DFT results

CsCdVO4 (P21) | DFT-r2SCAN | electron occupation of the 2p subshell per oxygen atom 5.0 | band center ε_2p − E$_{VBM}$ of occupied O states -1.77 eV
YLaC (P3m1, no. 156) | r2SCAN+rVV10 | electron occupation of the 5d subshell per lanthanum atom 2.2 | electron occupation of the 4f subshell per lanthanum atom 0.2 | centre of gravity of the occupied La 4f states with respect to the Fermi energy -1.80 eV | electron occupation of the 4d subshell per yttrium atom 1.8 | electron occupation of the 2p subshell per carbon atom 3.2 | centre of gravity of the occupied C 2p states with respect to the Fermi energy -2.10 eV